First-principles data

DFT-PBEsol gives tetragonal Ge₃Ir₄V (I4/mmm) a volume of 14.1 Å³/atom. PBEsol0 gives orthorhombic AsGaInP (Ima2) a calculated band gap of 1.67 eV. DFT-PBEsol predicts that CoNi5 (P2/m) (+1% biaxial strain in the (100) plane) has a net moment of 0.79 μB/atom. PET-OMat-S (machine-learned potential) gives orthorhombic GePtSm (Cmcm) an elastic Debye temperature of 224.6 K.